Calculated properties

Within DFT (LDA), substitutional Sn on the Ge site in L12 Ni3Ge (1 of 8 replaced) is found to have an average DOS within approximately ±0.4 eV of the Fermi level of 0.716 states/eV per atom.